| formula | space group | method | volume [Å³ per atom] |
|---|---|---|---|
| orthorhombic Sc6Ir5Pd | Cmmm, No. 65 | r2SCAN | 16.8 |